DFT results

[PBEsol+SOC] Ti-V-Al compound TiVAl2 (space group P4/mmm, #123), (110) slab, d_slab = 3.8 Å: net magnetization = 0.17 μB/atom
[DFT-LDA] Ti-Mn-Pt-Al compound TiMnPtAl (space group F-43m, #216), (110) slab, d_slab = 8.5 Å (remark: doubtful): net magnetization = 0.48 μB/atom
[HSEsol] Eu-Hg-Pb compound EuHgPb (space group P6_3mc, #186), (10-10) slab, d_slab = 17.2 Å: net magnetization = 2.39 μB/atom
[MS-PBEl] CsCl-type TiCo: net magnetization = 0.46 μB/atom
[DFT (PBEsol)] Rh-Ni compound RhNi3, thin (100)-oriented layer, ~8 Å thick ({0001} of the parent hexagonal lattice), outermost Ni replaced by Pd: net magnetization = 0.55 μB/atom
[r2SCAN+rVV10] Mn-Fe-Pt-Ni compound MnFe2PtNi4 (space group Amm2, #38): net magnetization = 1.66 μB/atom
[r2SCAN meta-GGA] Co-Al compound CoAl3 (space group P-3m1, #164): net magnetization = 0.21 μB/atom
[DFT (PBEsol)] Er-Cu-Al compound ErCuAl (space group P-62m, #189): net magnetization = 0.86 μB/atom [measured: saturation moment per atom 2.42 μB (Fe2P type, printed per rare-earth atom)]
[rSCAN] Mn-Sn-Ni compound MnSnNi6 (space group Fm-3m, #225): net magnetization = 0.76 μB/atom
[DFT (PBEsol)] C14 Mg2Er, (10-10) slab, d_slab = 5.3 Å: net magnetization = 0.78 μB/atom
[vdW-DF2] Hf5Co4Pd (space group P4/mmm), (110) surface, 8.8 Å film: net magnetization = 0.09 μB/atom
[DFT-LDA] Fe-Co-Ni compound Fe2Co3Ni4 (space group C2/m, #12): net magnetization = 1.37 μB/atom
[r2SCAN-L] Pt4Ni4Ga (space group I4/mmm): net magnetization = 0.30 μB/atom
[DFT-LDA] Rh-Co compound Rh3Co4 (space group R-3m, #166), (11-20) slab, d_slab = 5.2 Å: net magnetization = 1.36 μB/atom
[DFT (PBEsol)] Ni-Cu compound Ni7Cu2 (space group P-62m, #189): net magnetization = 0.40 μB/atom
[HSE06 hybrid DFT] Mn-Rh-Al compound MnRh2Al3 (space group P4/mmm, #123), (110) slab, d_slab = 8.3 Å: net magnetization = 0.54 μB/atom